{"formula": "HfNbN2", "sg": "P-6m2", "case": "on the lattice of HfWN2", "xc": "PBEsol", "(ρλ)_ab [10⁻¹⁶ Ω m²]": 10.22, "c-axis resistivity scaling figure of merit (ρ_0λ) [10⁻¹⁶ Ω m²]": 24.34}
{"formula": "purple plague (AuAl2)", "case": "-1% biaxial strain in the (001) plane", "xc": "r2SCAN", "(ρλ)_ab [10⁻¹⁶ Ω m²]": 10.26, "c-axis resistivity scaling figure of merit (ρ_0λ) [10⁻¹⁶ Ω m²]": 9.661, "strain-induced change in total energy [meV atom⁻¹]": 1.474, "average in-plane stress (tensile positive) [GPa]": -1.281}
{"formula": "Al", "sg": "Fm-3m", "case": "-0.8% biaxial strain in the (111) plane", "xc": "PBE", "(ρλ)_ab [10⁻¹⁶ Ω m²]": 5.139, "c-axis resistivity scaling figure of merit (ρ_0λ) [10⁻¹⁶ Ω m²]": 4.921}
{"formula": "rock-salt ZrN", "sg": "Fm-3m", "case": "+3.6% biaxial strain in the (001) plane", "xc": "PBE", "(ρλ)_ab [10⁻¹⁶ Ω m²]": 7.266, "c-axis resistivity scaling figure of merit (ρ_0λ) [10⁻¹⁶ Ω m²]": 6.521, "strain-induced change in total energy [meV atom⁻¹]": 48.63, "average in-plane stress (tensile positive) [GPa]": 16.63}
{"formula": "LaRuGa", "sg": "P4/nmm", "xc": "PBEsol", "(ρλ)_ab [10⁻¹⁶ Ω m²]": 28.62, "c-axis resistivity scaling figure of merit (ρ_0λ) [10⁻¹⁶ Ω m²]": 25.98, "ν_H": 0.349}
{"formula": "LiPd", "sg": "P-6m2", "xc": "r2SCAN", "(ρλ)_ab [10⁻¹⁶ Ω m²]": 9.263, "c-axis resistivity scaling figure of merit (ρ_0λ) [10⁻¹⁶ Ω m²]": 34.97}
{"formula": "osbornite (TiN)", "case": "+2.4% uniaxial strain along [111]", "xc": "optB88-vdW", "(ρλ)_ab [10⁻¹⁶ Ω m²]": 5.973, "c-axis resistivity scaling figure of merit (ρ_0λ) [10⁻¹⁶ Ω m²]": 6.444, "strain-induced change in total energy [meV atom⁻¹]": 6.553, "σ (uniaxial, tension positive) [GPa]": 9.546}
{"formula": "hcp Zn", "sg": "P63/mmc", "case": "at 5 GPa", "xc": "PBEsol", "(ρλ)_ab [10⁻¹⁶ Ω m²]": 10.38, "c-axis resistivity scaling figure of merit (ρ_0λ) [10⁻¹⁶ Ω m²]": 7.084}
{"formula": "TiTaRu2", "sg": "P-6m2", "xc": "PBEsol", "(ρλ)_ab [10⁻¹⁶ Ω m²]": 7.160, "c-axis resistivity scaling figure of merit (ρ_0λ) [10⁻¹⁶ Ω m²]": 12.04}
{"formula": "hcp Y", "sg": "P63/mmc", "case": "+1% biaxial strain in the (0001) plane", "xc": "r2SCAN", "(ρλ)_ab [10⁻¹⁶ Ω m²]": 17.09, "c-axis resistivity scaling figure of merit (ρ_0λ) [10⁻¹⁶ Ω m²]": 6.397, "strain-induced change in total energy [meV atom⁻¹]": 1.818, "average in-plane stress (tensile positive) [GPa]": 0.924}
{"formula": "Ti2Cd", "sg": "I4/mmm", "case": "+1.6% biaxial strain in the (001) plane", "xc": "r2SCAN", "(ρλ)_ab [10⁻¹⁶ Ω m²]": 18.34, "c-axis resistivity scaling figure of merit (ρ_0λ) [10⁻¹⁶ Ω m²]": 28.76, "strain-induced change in total energy [meV atom⁻¹]": 4.930, "average in-plane stress (tensile positive) [GPa]": 2.598}
{"formula": "D022 TiAl3", "sg": "I4/mmm", "xc": "r2SCAN", "(ρλ)_ab [10⁻¹⁶ Ω m²]": 14.00, "c-axis resistivity scaling figure of merit (ρ_0λ) [10⁻¹⁶ Ω m²]": 15.68}